First-principles data

Formula  Case  Theory  Work function φ [eV]
Mo4 Ta1  (0001)-oriented slab, parent-cubic {111} orientation, thickness of about 14 Å, with replacement of the outermost molybdenum by rhenium  r2SCAN  4.5